We ran PBEsol on BaSn [P63/mmc] and found that its calculated band gap Eg is 0.00 eV.

When Ag1 Cd1 Mg1 Sc3 [I4/mmm] (biaxially strained by +2% in the (110) plane) is calculated with LDA, the calculated band gap Eg is 0.00 eV.

When ZnSeO4 [I41/a] (on the lattice of ZnMoO4) is calculated with PBE0, the calculated band gap Eg is 4.12 eV.

When Al1 Cl6 Sb1 [C2/m] (biaxially strained by -1% in the (010) plane) is calculated with GW (G0W0@r²SCAN), the calculated band gap Eg is 6.06 eV.

We ran LDA on Co1 Fe5 Rh2 [I4/mmm] ((001) plane strained biaxially by -2.25%, remaining dimensions unchanged) and found that its calculated band gap Eg is 0.00 eV.

When Cr2MoVN4 [P-6m2] (P-6m2 order with 9% unlike pairs) is calculated with HSE06, the calculated band gap Eg is 0.00 eV.

When F5 N2 Sb1 [Immm] is calculated with GW (G0W0@HSE06), the calculated band gap Eg is 9.92 eV.

We ran r2SCAN on Mn3GaVSe8 [R3m] (+1% biaxial strain in the (0001) plane) (remark: doubtful) and found that its calculated band gap Eg is 0.00 eV.

We ran r2SCAN on Ba1 In1 O6 Sr1 V1 [F4̄3m] (lattice fixed to that of BaSrCoVO₆) and found that its calculated band gap Eg is 2.34 eV.

We ran PBEsol on Lu1 Sc1 Zr6 [P6̄m2] and found that its calculated band gap Eg is 0.00 eV.

When Ta2WN3 [P3] is calculated with PBEsol, the calculated band gap Eg is 0.00 eV.

When Cd5Hg2Te7 [R3m] (-1.5% biaxial strain in the (0001) plane) is calculated with HLE16, the calculated band gap Eg is 0.79 eV.

We ran HISS on Au6 Ba2 Mg1 Tl5 [Pm] and found that its calculated band gap Eg is 0.00 eV.

When Au1 C2 Cd1 Hf4 [P6̄m2] (lattice fixed to that of Hf₄AuZnC₂) is calculated with r2SCAN, the calculated band gap Eg is 0.00 eV.

When Bi1 Ta1 Ti2 Zr4 [Amm2] is calculated with HSE06, the calculated band gap Eg is 0.00 eV.

We ran HSE06 on lithium tantalate [R3̄c] (+4.5% shear deformation between [0001] and [11̄00]) and found that its calculated band gap Eg is 4.72 eV. In experiments on unstrained LiTaO3 (R3c), the band gap is 4.7 eV.

When Fe2 Ga1 La1 [P6₃/mmc] is calculated with LAK, the calculated band gap Eg is 0.00 eV.

When Co1 Ni2 Ru1 [Pmm2] (Pmm2 configuration) is calculated with PBEsol+DMFT, the calculated band gap Eg is 0.00 eV.

When Cd1 S1 Sn1 Te1 [P2₁/m] is calculated with r2SCAN (remark: doubtful: so small a gap may close between the k-points), the calculated band gap Eg is 0.09 eV.

We ran N12-SX on Ni2SSe [I-4m2] (remark: doubtful) and found that its calculated band gap Eg is 1.19 eV.

When ordered NiGe₀.₅Si₀.₅ [P2₁/m] is calculated with r2SCAN, the calculated band gap Eg is 0.00 eV.

We ran PBEsol on Au1 Cu1 Sn1 [R3̄m] and found that its calculated band gap Eg is 0.00 eV.

When Ba2LaRuO6 [R-3] (+0.8% uniaxial strain along [1-100]) is calculated with HSE06 (remark: doubtful: the cells may differ in a second way, such as a distortion that only some of them made, so their differences needn't come from the stated change), the calculated band gap Eg is 2.21 eV.

We ran PBEsol on Al1 B1 N2 [P4̄m2] (biaxially strained by +1.5% in the (110) plane) and found that its calculated band gap Eg is 2.34 eV.

We ran r2SCAN on HfTiFe3Sb2 [Cm] (Cm order) and found that its calculated band gap Eg is 0.87 eV.

We ran B1WC on TlGaSSe [P3m1] (+0.75% uniaxial strain along [1-100]) (remark: doubtful: the step to a band edge, which was taken from another method's bands, may not hold here) and found that its calculated band gap Eg is 0.89 eV.

When ordered Ge₀.₇₅Si₀.₂₅C [Pm] is calculated with HSE06, the calculated band gap Eg is 0.00 eV.

When Ge1 S2 Se2 W1 [C2/m] is calculated with HLE17, the calculated band gap Eg is 0.00 eV.

We ran SCAN on arsenic monoselenide [P2₁/c] (ε_[010] = +2%, uniaxial) and found that its calculated band gap Eg is 1.39 eV. In experiments on unstrained AsSe (amorphous), the optical gap is 1.55 eV (298 K, photon energy where absorption coefficient is about 8 cm-1, optical transmission).

When Ca1 Cu3 O4 [Cmmm] (ε_[010] = -1%, uniaxial) is calculated with PBEsol, the calculated band gap Eg is 0.00 eV.

When Cs2HI [P4/mbm] (+0.5% biaxial strain in the (001) plane) is calculated with r2SCAN, the calculated band gap Eg is 3.29 eV.

When SrAgAl [P-62m] (on the lattice of SrAgIn) is calculated with PBEsol, the calculated band gap Eg is 0.00 eV.